Task: estimate the DFT (PBEsol) result for the (10-11) surface of D019 WIr3 (P63/mmc) (12.9 Å film).
Answer: workfunction 5.00 eV

Q: What does DFT-LDA give for TaW2Mo8(110) surface (C2/m) (slab thickness = 8.3 Å)?
A: The workfunction is 4.41 eV.

Q: What does optB88-vdW give for a sheet of GeSSe (Pmm2) (3 layers) (remark: doubtful)?
A: The workfunction is 4.52 eV.

Q: What does DFT (PBEsol) give for the (100) surface of NbSiC2 (Pmn21) (9.5 Å film)?
A: The workfunction is 4.31 eV.